[r²SCAN] C5GeSi5Sn [Cm, No. 8], neutral Ge-on-Si antisite (Ge_Si) (next to 3 C and 1 Ge), 36-atom supercell: theoretical widest gap in the density of states around E_F = 0.289 eV, theoretical E_gap (HOMO-LUMO) = 0.289 eV
[GGA-PBEsol] WGeSi [I4mm], Ga substituting for Ge, 1 in 9: near-Fermi-level density of states (DOS, window half-width ≈ 0.4 eV) = 0.214 states/eV per atom
[SCAN] Al6Cu2Ru [P-3m1, No. 164]: near-Fermi-level density of states (DOS, window half-width ≈ 0.4 eV) = 0.363 states/eV per atom
[HSE06+D3(BJ)] Mg3O4Zn [R-3m, No. 166]: theoretical widest gap in the density of states around E_F = 4.857 eV, theoretical E_gap (HOMO-LUMO) = 4.857 eV
[r²SCAN] TaWSi4 [Cmmm], (010) surface, 15.9 Å film: surface formation energy = 2.3 J/m^2
[r2SCAN+rVV10] C2NbTa(110) [P4/mmm, No. 123], 4.4 Å thick film (remark: doubtful: it includes the strain energy of another functional's geometry): surface formation energy = 2.0 J/m^2
[GGA-PBE] C2N3Zr5 [R-3m, No. 166], S incorporated on the C sublattice (S_C), site fraction 1/8: near-Fermi-level density of states (DOS, window half-width ≈ 0.4 eV) = 0.293 states/eV per atom
[DFT-LDA] BPS2O2 [C2]: harmonic mean of the directional hole effective masses = 0.794 mₑ, Voigt–Reuss–Hill shear modulus = 47.52 GPa, Hill-averaged Young's modulus = 111.9 GPa, highest Γ-point phonon frequency of the simulation cell = 928.6 cm^-1, ν (Hill average) = 0.178, polycrystalline longitudinal sound velocity = 6.752 km s⁻¹
[GGA-PBEsol] InLa2Ni2(100) [P4/mbm, No. 127], 7.5 Å thick film: near-Fermi-level density of states (DOS, window half-width ≈ 0.2 eV) = 0.717 states/eV per atom
[GGA-PBEsol] C2N6Nb4Ta3V [Cm, No. 8]: theoretical E_g = 0.0 eV
[GGA-PBE] CuAu-I-type AsGa2Sb, In incorporated on the Ga sublattice (In_Ga), site fraction 1/16: lattice parameter along the a axis = 4.249 Å, lattice constant c = 6.020 Å, avg. dopant–NN distance (4 neighbors) = 2.735 Å, ΔV_atom/V_atom = 1.344 %
[GGA-PBE] Al3In [Pm-3m]: near-Fermi-level density of states (DOS, window half-width ≈ 0.4 eV) = 0.451 states/eV per atom, ΔE_mix vs. Fm-3m Al and Fm-3m In = 157.1 meV per atom
[PBEsol+D3(BJ)] 2H-S2Sn: harmonic mean of the directional hole effective masses = 0.593 mₑ
[vdW-DF-C09] MgO2Zn(110) [P4/mmm, No. 123], 6.4 Å thick film: valence band maximum below the vacuum level = 4.6 eV
[r2SCAN+rVV10] HfTiVN3 [P3m1], (11-20) surface, 6.1 Å film (remark: doubtful: it includes the strain energy of another functional's geometry): surface formation energy = 2.9 J/m^2
[GGA-PBEsol] Pt5TlSi [P4/mmm], Pb substituting for Tl, under +2.25% of biaxial strain in the (001) plane (on the ordered crystal's own axes), 1 in 4 (remark: doubtful): near-Fermi-level density of states (DOS, window half-width ≈ 0.4 eV) = 0.403 states/eV per atom
[EAM (force field)] Ag3Al4 [R3m, No. 160] (remark: doubtful: it relaxed to a cell whose proportions differ from the given one's by over 8%): elastic stiffness coefficient c44 = 26.26 GPa
[MACE-MPA-0 (machine-learned potential)] Ni3PtSi4 [Pm, No. 6], neutral C interstitial (C_i), 32-atom supercell, referenced to the pure elements: E_form = 2.4 eV
[PBE+D3(BJ)] W2S3Se [Cm]: lattice parameter along the a axis = 12.40 Å, length of lattice vector b = 3.188 Å, lattice constant c = 5.517 Å, crystallographic density D_x = 8.352 g cm⁻³, mean nearest-neighbor separation = 2.426 Å, lattice parameter β (conventional cell) = 98.38 deg
[DFT-LDA] BaCd2Sb2 [P-3m1], (10-11) surface, 3.7 Å film (remark: doubtful: it includes the strain energy of another functional's geometry): surface formation energy = 0.5 J/m^2
[GGA-PBEsol] Sc2AlInN4 [Pmm2], under -1.6% of biaxial strain in the (001) plane (on the ordered crystal's own axes): lattice parameter along the a axis = 3.088 Å, length of lattice vector b = 4.400 Å, lattice constant c = 6.281 Å
[vdW-DF-C09] B4MoNb [P6/mmm, No. 191], Hf incorporated on the Nb sublattice (Hf_Nb), site fraction 1/4 (remark: doubtful: it includes the strain energy of another functional's geometry): substitution energy = -0.9 eV
[RPBE] Ge6NbTa2 [C222, No. 21] (remark: doubtful: it includes the strain energy of another functional's geometry): formation energy per atom = -0.2 eV/atom
[HSE] HfZr3O8 [Immm], (001) surface, 10.4 Å film: valence band maximum below the vacuum level = 8.0 eV